At the LAK level, NaSbO3 (Cmcm) (-2% axial strain in the [010] direction) shows a hole mass (harmonic mean over directions) of 1.413 m_e.
At the PBEsol level, ScIn2GaN4 (Cmmm) shows an electron effective mass of 0.14 electron masses.
At the r²SCAN+D3(BJ) level, C38H52N2Te2 (P-1) shows a calculated smallest direct gap of 1.645 eV.
At the PBEsol+SOC level, CoNi4 (I4/mmm) shows a density of states within about 0.2 eV of the Fermi level of 1.337 states/eV per atom, a largest spin moment on one atom of 1.661 μB and a largest orbital moment on one atom, in size of 0.076 μB.
At the PET-OMAD-S+D3(BJ) (machine-learned potential) level, HfMo2O8 (P-3m1) (remark: without LO-TO splitting) shows a highest zone-center phonon of 1009 cm⁻¹.
According to PBEsol, La2FeScSe6 (Fm-3m) (on the lattice of La2FeAlSe6) has a density of states within about 0.2 eV of the Fermi level of 0.567 states/eV per atom and a spin polarisation near the Fermi level of -81.86 %.
According to r2SCAN, D019 Ni3In ((0001)-plane biaxial strain: +1.5%) has a magnetic moment of 0.20 μB per atom.
According to rVV10, VBr3 (C2/m) (AFM stacking of FM (001) layers) has a volume of 27.1 Å³ per atom.
At the PBEsol level, Al3P2As (P3m1) (2 GPa) shows a lattice constant a of 3.887 Å, a lattice constant c of 9.523 Å, a density of 2.903 g/cm³, a mean distance to the nearest neighbour of 2.364 Å, a shortest distance from Al to its first shell of neighbours of 2.351 Å and a longest distance from Al to its first shell of neighbours of 2.434 Å.
According to r2SCAN, MgTiF6 (P-31c) (+3% axial strain in the [0001] direction) has an energy relative to the unstrained cell of 3.094 meV/atom and a uniaxial stress, positive in tension of 3.118 GPa.
At the AM05 level, FePd4Ni4 (I4/mmm) (+3% biaxial strain in the (110) plane) shows a density of states within about 0.2 eV of the Fermi level of 1.143 states/eV per atom, a spin polarisation near the Fermi level of -71.95 % and a largest spin moment on one atom of 3.119 μB.
At the r2SCAN level, Sc3Ti5P8 (R-3m) shows a density of 3.888 g/cm³, a mean distance to the nearest neighbour of 2.527 Å, a lattice constant a of 7.203 Å, a lattice constant c of 17.74 Å and a mean distance from the P site to its 6 nearest neighbours of 2.552 Å.